DFT results

r2SCAN+rVV10 run on orthorhombic CsRb2CaBr5 (cesium rubidium calcium bromide) [#71] finished: energy above hull = 27 meV/atom, cohesive energy = 3.45 eV/atom, density = 3.47 g/cm³
r2SCAN+rVV10 run on hexagonal hafnium ditelluride [#186] finished: bulk modulus = 27 GPa
r2SCAN+U run on NaUBr6 [C2] finished: volume = 36.2 Å³ per atom
DFT (r2SCAN) run on tetragonal cobalt monosulfide [#83] finished: electrons per atom (filled shells, Co 3d) = 7.5, band centre from the valence band top (filled shells, Co 3d) = -2.53 eV, electrons per atom (filled shells, S 3p) = 4.8, band centre from the valence band top (filled shells, S 3p) = -3.96 eV
DFT (r2SCAN) run on BaPt2O6 [P-31m] finished: bulk modulus = 96 GPa
DFT (r2SCAN) run on tetragonal YNiRhGe2 (yttrium nickel rhodium germanide) [#129] finished: nearest neighbours (Ni–Ge) = 2.33 Å, nearest neighbours (Rh–Ge) = 2.46 Å, nearest neighbours (Y–Ge) = 3.12 Å
DFT (r2SCAN) run on orthorhombic LaCoNb2N4 (lanthanum cobalt niobium nitride) [#63] finished: quadrupole coupling size (Co) = 36.4 MHz, highest NQR line (Co) = 7.30 MHz, field gradient Vzz (Nb) = -4.39 ×10²¹ V/m², field gradient's asymmetry (Nb) = 0.60, quadrupole coupling size (Nb) = 34.0 MHz, highest NQR line (Nb) = 5.49 MHz
r2SCAN + SOC run on monoclinic Mn2TaSe6 (manganese tantalum selenide) [#12] finished: magnetic anisotropy constant = 0.16 MJ/m³, magnetic anisotropy energy = 0.099 meV per magnetic atom, magnetic anisotropy field = 1.0 T, magnetic hardness parameter = 1.11, bound on the energy product = 32 kJ/m³, spin magnetisation = 0.40 T
r2SCAN+rVV10 run on BaSrIrCu [R3m] finished: shear modulus = 10.7 GPa, Young's modulus = 28.6 GPa, Poisson ratio = 0.33, density = 6.18 g/cm³, hydrostatic bulk modulus = 24.2 GPa, universal anisotropy index = 7.9
DFT (r2SCAN) run on orthorhombic Sr3Au2In3 intermetallic [#63] finished: absorption of a small sphere in water (400 to 700 nm) = 25 μm²/μm³, absorption of a small sphere in water (700 to 1350 nm) = 7.3 μm²/μm³
r2SCAN+rVV10 shifted to the HSE06 gap run on orthorhombic Na3Ba2SrBiSb2 [#38] finished: refractive index at 589 nm (along a) = 3.56, refractive index at 589 nm (along b) = 4.03, refractive index at 589 nm (along c) = 3.96
DFT (r2SCAN) run on triclinic Fe2CrSe4 (iron chromium selenide) [#2] finished: largest spin moment within a sphere = 3.42 μB